The bound N–vacancy pair, with the vacancy on the Ti site, in orthorhombic titanium disilicide [Fddd] (N next to 2 Si) was studied in DFT (r2SCAN) (remark: not checked against measurements), where its interstitial N–vacancy binding energy without zero-point correction (positive = attractive) equals 0.68 eV and its E$_{b}$ of interstitial N to the vacancy (with ZPE, E$_{b}$ > 0 for attraction) equals 0.70 eV.
Within r2SCAN+rVV10, indium- and niobium-codoped HfO$_{2}$, space group Pbcn (No. 60), cation-site fractions 12.5% In and 12.5% Nb (stress-free, one quasi-random Hf24In4Nb4O64 cell) (remark: not checked against measurements) is found to have a shortest cell edge in the pseudocubic setting of 4.886 Å, an intermediate axis length of the pseudocubic unit cell of 5.197 Å and a largest pseudocubic lattice parameter of 5.725 Å.
Within hybrid DFT (HSE06), the point defect I$_{\mathrm{Ge}}$ in zinc blende GeSi (with the pure elements as reservoirs) (remark: not checked against measurements) is found to have a formation energy with the Fermi level at midgap of 4.14 eV, a thermodynamically stable charge state at E$_{F}$ = E$_{VBM}$ + E$_{g}$/2 of 1 e, a defect formation energy ΔH$_{D}$,q (q = +2, E$_{F}$ = E$_{V}$) of 3.25 eV, a defect formation energy ΔH$_{D}$,q (q = +1, E$_{F}$ = E$_{V}$) of 3.60 eV, a defect formation energy ΔH$_{D}$,q (q = 0, E$_{F}$ = E$_{V}$) of 4.49 eV and a defect formation energy ΔH$_{D}$,q (q = -1, E$_{F}$ = E$_{V}$) of 5.51 eV.
An In atom (bonded to 6 O; 3.69 Å from the defect) at interstitial H (charge -1; as H on metal; nearest metals Ga at 1.5 Å, In at 1.9 Å, In at 3.1 Å, Ga at 3.2 Å and Ga at 3.2 Å) in amorphous In-Ga oxide (In:Ga = 1:1) was studied in HSE06 on r2SCAN geometries (remark: such values missed their lab check, which had only other elements; a learned potential made the glass; usually not the lowest form at this charge; the sign means little, as η is near 1), where its ¹¹⁵In nuclear quadrupole coupling constant (C_Q) equals -211 MHz.